Simulation summary

crystal  symmetry  case  functional  DOS near EF (about ±0.4 eV) [states/eV per atom]
Pt5Sn2  P4/mmm, #123  Bi dopant on a Sn site (12-fold site), 25% Bi  rev-vdW-DF2  0.380